Simulation summary

When HfZrN2I2 in R3m is calculated with PET-OMat-S (machine-learned potential) (remark: doubtful: it includes the strain energy of another functional's geometry), the energy of formation is -1.50 eV/atom.

We ran PET-MAD-S 1.6 (machine-learned potential) on a 2D slab of monoclinic ZrTiSe₄ (zirconium titanium selenide) in P2/m (layer count 1) (remark: doubtful: it includes the strain energy of another functional's geometry) and found that its energy of formation is -1.39 eV/atom.

We ran optB88-vdW on monoclinic NbSnS₄ (niobium tin sulfide) in P2/m and found that its energy of formation is -0.80 eV/atom.

When a 2D slab of trigonal TiS₂ (titanium disulphide) in P3̄m1 (layer count 1) is calculated with MACE-MPA-0 (machine-learned potential) (remark: doubtful: it includes the strain energy of another functional's geometry), the energy of formation is -1.28 eV/atom.

We ran MACE-MPA-0+D3(BJ) (machine-learned potential) on tetragonal LaOBiS₂ and found that its energy of formation is -1.95 eV/atom.

When cubic Ba₂TiNbO₆ (barium titanium niobium oxide) in Fm3̄m is calculated with GGA-PBE (remark: doubtful: it includes the strain energy of another functional's geometry), the energy of formation is -2.98 eV/atom.

When tetragonal K-Au-Sn compound KAu₄Sn₂ in I4/mcm is calculated with PBE+D3(BJ) (remark: doubtful: it includes the strain energy of another functional's geometry), the energy of formation is -0.22 eV/atom.

We ran GGA-PBEsol on orthorhombic Na₂CdCl₄ (sodium cadmium chloride) in Pbam and found that its energy of formation is -1.53 eV/atom.